DFT results

VCoSn (F-43m, cubic), temperature: 300 by Boltzmann equation in PET-MAD, on a structure that the potential relaxed and DFT didn't -> mean lattice thermal conductivity at 300 K by the Boltzmann equation in a learned potential 16.86 W/(m K), lattice thermal conductivity in its best direction at 300 K by the Boltzmann equation in a learned potential 16.86 W/(m K), lattice thermal conductivity in its worst direction at 300 K by the Boltzmann equation in a learned potential 16.86 W/(m K), ratio of the best direction's lattice thermal conductivity to the worst's at 300 K by the Boltzmann equation in a learned potential 1.00, mean lattice thermal conductivity with one isotope of each element at 300 K by the Boltzmann equation in a learned potential 17.29 W/(m K), mean width of the phonons, as a share of their frequency, at 300 K by the Boltzmann equation in a learned potential 0.75 %
CaV2O5 (Pmmn), temperature: 300 by Boltzmann equation in PET-MAD, on a structure that the potential relaxed and DFT didn't -> mean lattice thermal conductivity at 300 K by the Boltzmann equation in a learned potential 5.13 W/(m K), lattice thermal conductivity in its best direction at 300 K by the Boltzmann equation in a learned potential 6.85 W/(m K), lattice thermal conductivity in its worst direction at 300 K by the Boltzmann equation in a learned potential 3.77 W/(m K), ratio of the best direction's lattice thermal conductivity to the worst's at 300 K by the Boltzmann equation in a learned potential 1.81, mean lattice thermal conductivity with one isotope of each element at 300 K by the Boltzmann equation in a learned potential 5.15 W/(m K), mean width of the phonons, as a share of their frequency, at 300 K by the Boltzmann equation in a learned potential 2.05 %
SrNd2BeO5 (I4/mcm), temperature: 300 by Boltzmann equation in PET-OMat, on a structure that the potential relaxed and DFT didn't -> mean lattice thermal conductivity at 300 K by the Boltzmann equation in a learned potential 2.81 W/(m K), lattice thermal conductivity in its best direction at 300 K by the Boltzmann equation in a learned potential 3.05 W/(m K), lattice thermal conductivity in its worst direction at 300 K by the Boltzmann equation in a learned potential 2.70 W/(m K), ratio of the best direction's lattice thermal conductivity to the worst's at 300 K by the Boltzmann equation in a learned potential 1.13, mean lattice thermal conductivity with one isotope of each element at 300 K by the Boltzmann equation in a learned potential 2.83 W/(m K), mean width of the phonons, as a share of their frequency, at 300 K by the Boltzmann equation in a learned potential 3.19 %
Y3Mg2In11Sn2N18 (P3, trigonal), temperature: 300, grain: 50 by Boltzmann equation in PET-MAD, on a structure that the potential relaxed and DFT didn't -> mean lattice thermal conductivity at 300 K by the Boltzmann equation in a learned potential 16.72 W/(m K), lattice thermal conductivity in its best direction at 300 K by the Boltzmann equation in a learned potential 17.03 W/(m K), lattice thermal conductivity in its worst direction at 300 K by the Boltzmann equation in a learned potential 16.09 W/(m K), ratio of the best direction's lattice thermal conductivity to the worst's at 300 K by the Boltzmann equation in a learned potential 1.06, mean lattice thermal conductivity with one isotope of each element at 300 K by the Boltzmann equation in a learned potential 16.88 W/(m K), mean width of the phonons, as a share of their frequency, at 300 K by the Boltzmann equation in a learned potential 0.60 %
LuBO3 (R-3c, rhombohedral), temperature: 300, grain: 20 by Boltzmann equation in PET-MAD, on a structure that the potential relaxed and DFT didn't -> mean lattice thermal conductivity at 300 K by the Boltzmann equation in a learned potential 7.21 W/(m K), lattice thermal conductivity in its best direction at 300 K by the Boltzmann equation in a learned potential 7.91 W/(m K), lattice thermal conductivity in its worst direction at 300 K by the Boltzmann equation in a learned potential 6.85 W/(m K), ratio of the best direction's lattice thermal conductivity to the worst's at 300 K by the Boltzmann equation in a learned potential 1.16, mean lattice thermal conductivity with one isotope of each element at 300 K by the Boltzmann equation in a learned potential 7.28 W/(m K), mean width of the phonons, as a share of their frequency, at 300 K by the Boltzmann equation in a learned potential 1.80 %
Ca2Pb3O8 (C2/m), temperature: 300 by Boltzmann equation in PET-MAD, on a structure that the potential relaxed and DFT didn't -> mean lattice thermal conductivity at 300 K by the Boltzmann equation in a learned potential 5.91 W/(m K), lattice thermal conductivity in its best direction at 300 K by the Boltzmann equation in a learned potential 6.91 W/(m K), lattice thermal conductivity in its worst direction at 300 K by the Boltzmann equation in a learned potential 4.46 W/(m K), ratio of the best direction's lattice thermal conductivity to the worst's at 300 K by the Boltzmann equation in a learned potential 1.55, mean lattice thermal conductivity with one isotope of each element at 300 K by the Boltzmann equation in a learned potential 5.93 W/(m K), mean width of the phonons, as a share of their frequency, at 300 K by the Boltzmann equation in a learned potential 1.99 %
LaY4NbWMoO16 (P-1), temperature: 300 by Boltzmann equation in PET-MAD, on a structure that the potential relaxed and DFT didn't -> mean lattice thermal conductivity at 300 K by the Boltzmann equation in a learned potential 2.04 W/(m K), lattice thermal conductivity in its best direction at 300 K by the Boltzmann equation in a learned potential 2.56 W/(m K), lattice thermal conductivity in its worst direction at 300 K by the Boltzmann equation in a learned potential 1.72 W/(m K), ratio of the best direction's lattice thermal conductivity to the worst's at 300 K by the Boltzmann equation in a learned potential 1.49, mean lattice thermal conductivity with one isotope of each element at 300 K by the Boltzmann equation in a learned potential 2.05 W/(m K), mean width of the phonons, as a share of their frequency, at 300 K by the Boltzmann equation in a learned potential 2.50 %
YBeAlO4 (Pnma, orthorhombic), temperature: 300 by Boltzmann equation in PET-MAD, on a structure that the potential relaxed and DFT didn't -> mean lattice thermal conductivity at 300 K by the Boltzmann equation in a learned potential 8.54 W/(m K), lattice thermal conductivity in its best direction at 300 K by the Boltzmann equation in a learned potential 9.19 W/(m K), lattice thermal conductivity in its worst direction at 300 K by the Boltzmann equation in a learned potential 7.75 W/(m K), ratio of the best direction's lattice thermal conductivity to the worst's at 300 K by the Boltzmann equation in a learned potential 1.19, mean lattice thermal conductivity with one isotope of each element at 300 K by the Boltzmann equation in a learned potential 8.54 W/(m K), mean width of the phonons, as a share of their frequency, at 300 K by the Boltzmann equation in a learned potential 2.12 %
Ag2MgSnTe4 (I-42m, tetragonal), temperature: 300 by Boltzmann equation in PET-MAD, on a structure that the potential relaxed and DFT didn't -> mean lattice thermal conductivity at 300 K by the Boltzmann equation in a learned potential 1.53 W/(m K), lattice thermal conductivity in its best direction at 300 K by the Boltzmann equation in a learned potential 1.60 W/(m K), lattice thermal conductivity in its worst direction at 300 K by the Boltzmann equation in a learned potential 1.40 W/(m K), ratio of the best direction's lattice thermal conductivity to the worst's at 300 K by the Boltzmann equation in a learned potential 1.15, mean lattice thermal conductivity with one isotope of each element at 300 K by the Boltzmann equation in a learned potential 1.55 W/(m K), mean width of the phonons, as a share of their frequency, at 300 K by the Boltzmann equation in a learned potential 3.62 %
MgMnSnO4 (P4122, tetragonal), temperature: 300, grain: 50 by Boltzmann equation in PET-OMat, on a structure that the potential relaxed and DFT didn't -> mean lattice thermal conductivity at 300 K by the Boltzmann equation in a learned potential 9.55 W/(m K), lattice thermal conductivity in its best direction at 300 K by the Boltzmann equation in a learned potential 10.28 W/(m K), lattice thermal conductivity in its worst direction at 300 K by the Boltzmann equation in a learned potential 9.19 W/(m K), ratio of the best direction's lattice thermal conductivity to the worst's at 300 K by the Boltzmann equation in a learned potential 1.12, mean lattice thermal conductivity with one isotope of each element at 300 K by the Boltzmann equation in a learned potential 9.67 W/(m K), mean width of the phonons, as a share of their frequency, at 300 K by the Boltzmann equation in a learned potential 1.39 %
CoMn4O5 (P41, tetragonal), temperature: 300 by Boltzmann equation in PET-OMat, on a structure that the potential relaxed and DFT didn't -> mean lattice thermal conductivity at 300 K by the Boltzmann equation in a learned potential 10.43 W/(m K), lattice thermal conductivity in its best direction at 300 K by the Boltzmann equation in a learned potential 11.29 W/(m K), lattice thermal conductivity in its worst direction at 300 K by the Boltzmann equation in a learned potential 10.00 W/(m K), ratio of the best direction's lattice thermal conductivity to the worst's at 300 K by the Boltzmann equation in a learned potential 1.13, mean lattice thermal conductivity with one isotope of each element at 300 K by the Boltzmann equation in a learned potential 10.43 W/(m K), mean width of the phonons, as a share of their frequency, at 300 K by the Boltzmann equation in a learned potential 3.88 %
LiCrO2 (R-3m), temperature: 300 by Boltzmann equation in PET-OMat, on a structure that the potential relaxed and DFT didn't -> mean lattice thermal conductivity at 300 K by the Boltzmann equation in a learned potential 7.93 W/(m K), lattice thermal conductivity in its best direction at 300 K by the Boltzmann equation in a learned potential 10.12 W/(m K), lattice thermal conductivity in its worst direction at 300 K by the Boltzmann equation in a learned potential 3.54 W/(m K), ratio of the best direction's lattice thermal conductivity to the worst's at 300 K by the Boltzmann equation in a learned potential 2.86, mean lattice thermal conductivity with one isotope of each element at 300 K by the Boltzmann equation in a learned potential 8.01 W/(m K), mean width of the phonons, as a share of their frequency, at 300 K by the Boltzmann equation in a learned potential 4.35 %
RbCu2TaTe4 (Ama2, orthorhombic), temperature: 300 by Boltzmann equation in PET-MAD, on a structure that the potential relaxed and DFT didn't -> mean lattice thermal conductivity at 300 K by the Boltzmann equation in a learned potential 0.35 W/(m K), lattice thermal conductivity in its best direction at 300 K by the Boltzmann equation in a learned potential 0.59 W/(m K), lattice thermal conductivity in its worst direction at 300 K by the Boltzmann equation in a learned potential 0.19 W/(m K), ratio of the best direction's lattice thermal conductivity to the worst's at 300 K by the Boltzmann equation in a learned potential 3.12, mean lattice thermal conductivity with one isotope of each element at 300 K by the Boltzmann equation in a learned potential 0.35 W/(m K), mean width of the phonons, as a share of their frequency, at 300 K by the Boltzmann equation in a learned potential 5.47 %
CdZnS2 (Pna21, orthorhombic), temperature: 300 by Boltzmann equation in PET-MAD, on a structure that the potential relaxed and DFT didn't -> mean lattice thermal conductivity at 300 K by the Boltzmann equation in a learned potential 8.45 W/(m K), lattice thermal conductivity in its best direction at 300 K by the Boltzmann equation in a learned potential 9.24 W/(m K), lattice thermal conductivity in its worst direction at 300 K by the Boltzmann equation in a learned potential 7.49 W/(m K), ratio of the best direction's lattice thermal conductivity to the worst's at 300 K by the Boltzmann equation in a learned potential 1.23, mean lattice thermal conductivity with one isotope of each element at 300 K by the Boltzmann equation in a learned potential 8.83 W/(m K), mean width of the phonons, as a share of their frequency, at 300 K by the Boltzmann equation in a learned potential 1.10 %
Er2VO5 (Pnma, orthorhombic), temperature: 300 by Boltzmann equation in PET-OMat, on a structure that the potential relaxed and DFT didn't (remark: without scattering by spins) -> mean lattice thermal conductivity at 300 K by the Boltzmann equation in a learned potential 5.26 W/(m K), lattice thermal conductivity in its best direction at 300 K by the Boltzmann equation in a learned potential 7.34 W/(m K), lattice thermal conductivity in its worst direction at 300 K by the Boltzmann equation in a learned potential 3.39 W/(m K), ratio of the best direction's lattice thermal conductivity to the worst's at 300 K by the Boltzmann equation in a learned potential 2.17, mean lattice thermal conductivity with one isotope of each element at 300 K by the Boltzmann equation in a learned potential 5.27 W/(m K), lattice thermal conductivity along a at 300 K by the Boltzmann equation in a learned potential 3.39 W/(m K)
Mg2HgCdS4 (R3m, rhombohedral), temperature: 300 by Boltzmann equation in PET-MAD, on a structure that the potential relaxed and DFT didn't -> mean lattice thermal conductivity at 300 K by the Boltzmann equation in a learned potential 3.50 W/(m K), lattice thermal conductivity in its best direction at 300 K by the Boltzmann equation in a learned potential 4.84 W/(m K), lattice thermal conductivity in its worst direction at 300 K by the Boltzmann equation in a learned potential 0.83 W/(m K), ratio of the best direction's lattice thermal conductivity to the worst's at 300 K by the Boltzmann equation in a learned potential 5.80, mean lattice thermal conductivity with one isotope of each element at 300 K by the Boltzmann equation in a learned potential 3.60 W/(m K), mean width of the phonons, as a share of their frequency, at 300 K by the Boltzmann equation in a learned potential 3.63 %
Y2Mo3O12 (P21/c), temperature: 300 by Boltzmann equation in PET-MAD, on a structure that the potential relaxed and DFT didn't -> mean lattice thermal conductivity at 300 K by the Boltzmann equation in a learned potential 1.76 W/(m K), lattice thermal conductivity in its best direction at 300 K by the Boltzmann equation in a learned potential 2.13 W/(m K), lattice thermal conductivity in its worst direction at 300 K by the Boltzmann equation in a learned potential 1.39 W/(m K), ratio of the best direction's lattice thermal conductivity to the worst's at 300 K by the Boltzmann equation in a learned potential 1.53, mean lattice thermal conductivity with one isotope of each element at 300 K by the Boltzmann equation in a learned potential 1.77 W/(m K), mean width of the phonons, as a share of their frequency, at 300 K by the Boltzmann equation in a learned potential 2.50 %
Si2ON2 (Cmc21), temperature: 300 by Boltzmann equation in PET-MAD, on a structure that the potential relaxed and DFT didn't -> mean lattice thermal conductivity at 300 K by the Boltzmann equation in a learned potential 77.01 W/(m K), lattice thermal conductivity in its best direction at 300 K by the Boltzmann equation in a learned potential 80.92 W/(m K), lattice thermal conductivity in its worst direction at 300 K by the Boltzmann equation in a learned potential 69.61 W/(m K), ratio of the best direction's lattice thermal conductivity to the worst's at 300 K by the Boltzmann equation in a learned potential 1.16, mean lattice thermal conductivity with one isotope of each element at 300 K by the Boltzmann equation in a learned potential 78.17 W/(m K), mean width of the phonons, as a share of their frequency, at 300 K by the Boltzmann equation in a learned potential 0.38 %
KMgAlP2 (I-4m2, tetragonal), temperature: 300 by Boltzmann equation in PET-MAD, on a structure that the potential relaxed and DFT didn't -> mean lattice thermal conductivity at 300 K by the Boltzmann equation in a learned potential 4.26 W/(m K), lattice thermal conductivity in its best direction at 300 K by the Boltzmann equation in a learned potential 5.65 W/(m K), lattice thermal conductivity in its worst direction at 300 K by the Boltzmann equation in a learned potential 1.48 W/(m K), ratio of the best direction's lattice thermal conductivity to the worst's at 300 K by the Boltzmann equation in a learned potential 3.82, mean lattice thermal conductivity with one isotope of each element at 300 K by the Boltzmann equation in a learned potential 4.31 W/(m K), mean width of the phonons, as a share of their frequency, at 300 K by the Boltzmann equation in a learned potential 1.57 %
Tl2VO3 (Pm, monoclinic), temperature: 300 by Boltzmann equation in PET-OMat, on a structure that the potential relaxed and DFT didn't (remark: without scattering by spins) -> mean lattice thermal conductivity at 300 K by the Boltzmann equation in a learned potential 0.86 W/(m K), lattice thermal conductivity in its best direction at 300 K by the Boltzmann equation in a learned potential 1.17 W/(m K), lattice thermal conductivity in its worst direction at 300 K by the Boltzmann equation in a learned potential 0.63 W/(m K), ratio of the best direction's lattice thermal conductivity to the worst's at 300 K by the Boltzmann equation in a learned potential 1.87, mean lattice thermal conductivity with one isotope of each element at 300 K by the Boltzmann equation in a learned potential 0.86 W/(m K), lattice thermal conductivity along a at 300 K by the Boltzmann equation in a learned potential 0.71 W/(m K)
CdGaPTe (R3m, rhombohedral), temperature: 300 by Boltzmann equation in PET-MAD, on a structure that the potential relaxed and DFT didn't -> mean lattice thermal conductivity at 300 K by the Boltzmann equation in a learned potential 5.74 W/(m K), lattice thermal conductivity in its best direction at 300 K by the Boltzmann equation in a learned potential 6.88 W/(m K), lattice thermal conductivity in its worst direction at 300 K by the Boltzmann equation in a learned potential 3.47 W/(m K), ratio of the best direction's lattice thermal conductivity to the worst's at 300 K by the Boltzmann equation in a learned potential 1.98, mean lattice thermal conductivity with one isotope of each element at 300 K by the Boltzmann equation in a learned potential 5.86 W/(m K), mean width of the phonons, as a share of their frequency, at 300 K by the Boltzmann equation in a learned potential 0.98 %
HfTa8Pt8AuGa9 (P31m, trigonal), temperature: 300 by Boltzmann equation in PET-MAD, on a structure that the potential relaxed and DFT didn't -> mean lattice thermal conductivity at 300 K by the Boltzmann equation in a learned potential 13.29 W/(m K), lattice thermal conductivity in its best direction at 300 K by the Boltzmann equation in a learned potential 13.49 W/(m K), lattice thermal conductivity in its worst direction at 300 K by the Boltzmann equation in a learned potential 13.20 W/(m K), ratio of the best direction's lattice thermal conductivity to the worst's at 300 K by the Boltzmann equation in a learned potential 1.02, mean lattice thermal conductivity with one isotope of each element at 300 K by the Boltzmann equation in a learned potential 13.34 W/(m K), mean width of the phonons, as a share of their frequency, at 300 K by the Boltzmann equation in a learned potential 0.46 %
MgBeSe2 (P-4m2, tetragonal), temperature: 300 by Boltzmann equation in PET-MAD, on a structure that the potential relaxed and DFT didn't -> mean lattice thermal conductivity at 300 K by the Boltzmann equation in a learned potential 28.53 W/(m K), lattice thermal conductivity in its best direction at 300 K by the Boltzmann equation in a learned potential 30.56 W/(m K), lattice thermal conductivity in its worst direction at 300 K by the Boltzmann equation in a learned potential 24.46 W/(m K), ratio of the best direction's lattice thermal conductivity to the worst's at 300 K by the Boltzmann equation in a learned potential 1.25, mean lattice thermal conductivity with one isotope of each element at 300 K by the Boltzmann equation in a learned potential 31.72 W/(m K), mean width of the phonons, as a share of their frequency, at 300 K by the Boltzmann equation in a learned potential 0.70 %
BaHfW2N6 (C2/c, monoclinic), temperature: 300 by Boltzmann equation in PET-MAD, on a structure that the potential relaxed and DFT didn't -> mean lattice thermal conductivity at 300 K by the Boltzmann equation in a learned potential 5.47 W/(m K), lattice thermal conductivity in its best direction at 300 K by the Boltzmann equation in a learned potential 6.37 W/(m K), lattice thermal conductivity in its worst direction at 300 K by the Boltzmann equation in a learned potential 4.75 W/(m K), ratio of the best direction's lattice thermal conductivity to the worst's at 300 K by the Boltzmann equation in a learned potential 1.34, mean lattice thermal conductivity with one isotope of each element at 300 K by the Boltzmann equation in a learned potential 5.49 W/(m K), mean width of the phonons, as a share of their frequency, at 300 K by the Boltzmann equation in a learned potential 1.45 %
KCaWReO8 (P2/c), temperature: 300 by Boltzmann equation in PET-MAD, on a structure that the potential relaxed and DFT didn't -> mean lattice thermal conductivity at 300 K by the Boltzmann equation in a learned potential 1.07 W/(m K), lattice thermal conductivity in its best direction at 300 K by the Boltzmann equation in a learned potential 1.43 W/(m K), lattice thermal conductivity in its worst direction at 300 K by the Boltzmann equation in a learned potential 0.66 W/(m K), ratio of the best direction's lattice thermal conductivity to the worst's at 300 K by the Boltzmann equation in a learned potential 2.17, mean lattice thermal conductivity with one isotope of each element at 300 K by the Boltzmann equation in a learned potential 1.07 W/(m K), mean width of the phonons, as a share of their frequency, at 300 K by the Boltzmann equation in a learned potential 5.19 %
LaGd3O6 (Ia-3, cubic), temperature: 300 by Boltzmann equation in PET-OMat, on a structure that the potential relaxed and DFT didn't -> mean lattice thermal conductivity at 300 K by the Boltzmann equation in a learned potential 6.62 W/(m K), lattice thermal conductivity in its best direction at 300 K by the Boltzmann equation in a learned potential 6.62 W/(m K), lattice thermal conductivity in its worst direction at 300 K by the Boltzmann equation in a learned potential 6.62 W/(m K), ratio of the best direction's lattice thermal conductivity to the worst's at 300 K by the Boltzmann equation in a learned potential 1.00, mean lattice thermal conductivity with one isotope of each element at 300 K by the Boltzmann equation in a learned potential 6.65 W/(m K), mean width of the phonons, as a share of their frequency, at 300 K by the Boltzmann equation in a learned potential 2.36 %
Ba7Zn6Hf4O21 (F-43m, cubic), temperature: 300 by Boltzmann equation in PET-MAD, on a structure that the potential relaxed and DFT didn't -> mean lattice thermal conductivity at 300 K by the Boltzmann equation in a learned potential 2.60 W/(m K), lattice thermal conductivity in its best direction at 300 K by the Boltzmann equation in a learned potential 2.60 W/(m K), lattice thermal conductivity in its worst direction at 300 K by the Boltzmann equation in a learned potential 2.60 W/(m K), ratio of the best direction's lattice thermal conductivity to the worst's at 300 K by the Boltzmann equation in a learned potential 1.00, mean lattice thermal conductivity with one isotope of each element at 300 K by the Boltzmann equation in a learned potential 2.61 W/(m K), mean width of the phonons, as a share of their frequency, at 300 K by the Boltzmann equation in a learned potential 2.64 %
Lu2ScAlB2TeO12 (R3, rhombohedral), temperature: 300 by Boltzmann equation in PET-MAD, on a structure that the potential relaxed and DFT didn't -> mean lattice thermal conductivity at 300 K by the Boltzmann equation in a learned potential 7.11 W/(m K), lattice thermal conductivity in its best direction at 300 K by the Boltzmann equation in a learned potential 7.77 W/(m K), lattice thermal conductivity in its worst direction at 300 K by the Boltzmann equation in a learned potential 5.78 W/(m K), ratio of the best direction's lattice thermal conductivity to the worst's at 300 K by the Boltzmann equation in a learned potential 1.34, mean lattice thermal conductivity with one isotope of each element at 300 K by the Boltzmann equation in a learned potential 7.16 W/(m K), mean width of the phonons, as a share of their frequency, at 300 K by the Boltzmann equation in a learned potential 1.29 %
HgZnGeTe4 (Pc, monoclinic), temperature: 300 by Boltzmann equation in PET-MAD, on a structure that the potential relaxed and DFT didn't -> mean lattice thermal conductivity at 300 K by the Boltzmann equation in a learned potential 1.37 W/(m K), lattice thermal conductivity in its best direction at 300 K by the Boltzmann equation in a learned potential 1.47 W/(m K), lattice thermal conductivity in its worst direction at 300 K by the Boltzmann equation in a learned potential 1.27 W/(m K), ratio of the best direction's lattice thermal conductivity to the worst's at 300 K by the Boltzmann equation in a learned potential 1.16, mean lattice thermal conductivity with one isotope of each element at 300 K by the Boltzmann equation in a learned potential 1.38 W/(m K), mean width of the phonons, as a share of their frequency, at 300 K by the Boltzmann equation in a learned potential 1.90 %
YGe4Si4O (R-3m, rhombohedral), temperature: 300 by Boltzmann equation in PET-MAD, on a structure that the potential relaxed and DFT didn't -> mean lattice thermal conductivity at 300 K by the Boltzmann equation in a learned potential 17.55 W/(m K), lattice thermal conductivity in its best direction at 300 K by the Boltzmann equation in a learned potential 22.90 W/(m K), lattice thermal conductivity in its worst direction at 300 K by the Boltzmann equation in a learned potential 6.85 W/(m K), ratio of the best direction's lattice thermal conductivity to the worst's at 300 K by the Boltzmann equation in a learned potential 3.34, mean lattice thermal conductivity with one isotope of each element at 300 K by the Boltzmann equation in a learned potential 19.47 W/(m K), mean width of the phonons, as a share of their frequency, at 300 K by the Boltzmann equation in a learned potential 0.64 %
LiZnAlF6 (P312, trigonal), temperature: 300 by Boltzmann equation in PET-MAD, on a structure that the potential relaxed and DFT didn't -> mean lattice thermal conductivity at 300 K by the Boltzmann equation in a learned potential 5.66 W/(m K), lattice thermal conductivity in its best direction at 300 K by the Boltzmann equation in a learned potential 6.07 W/(m K), lattice thermal conductivity in its worst direction at 300 K by the Boltzmann equation in a learned potential 5.45 W/(m K), ratio of the best direction's lattice thermal conductivity to the worst's at 300 K by the Boltzmann equation in a learned potential 1.11, mean lattice thermal conductivity with one isotope of each element at 300 K by the Boltzmann equation in a learned potential 5.70 W/(m K), mean width of the phonons, as a share of their frequency, at 300 K by the Boltzmann equation in a learned potential 2.60 %
MgNiO2 (R-3m, rhombohedral), temperature: 300 by Boltzmann equation in PET-OMat, on a structure that the potential relaxed and DFT didn't -> mean lattice thermal conductivity at 300 K by the Boltzmann equation in a learned potential 21.18 W/(m K), lattice thermal conductivity in its best direction at 300 K by the Boltzmann equation in a learned potential 22.28 W/(m K), lattice thermal conductivity in its worst direction at 300 K by the Boltzmann equation in a learned potential 18.98 W/(m K), ratio of the best direction's lattice thermal conductivity to the worst's at 300 K by the Boltzmann equation in a learned potential 1.17, mean lattice thermal conductivity with one isotope of each element at 300 K by the Boltzmann equation in a learned potential 22.21 W/(m K), mean width of the phonons, as a share of their frequency, at 300 K by the Boltzmann equation in a learned potential 1.30 %